DFT results

| crystal | symmetry | system | functional | remark | result |
|---|---|---|---|---|---|
| Hf3 Ir1 Sb2 Zr3 | P31m, no. 157 | Mo-on-Zr substitution, substituted fraction x = 1/9 | r2SCAN meta-GGA | - | a 7.789 Å; length of lattice vector c 3.632 Å; avg. dopant–NN distance (13 neighbors) 3.213 Å; volumetric strain based on volume per atom -1.433 % |
| rubidium hexaiodopalladate(101) surface | I4/m, no. 87 | d_slab = 19.0 Å | DFT-LDA | doubtful: it includes the strain energy of another functional's geometry | specific surface energy 0.2 J/m² |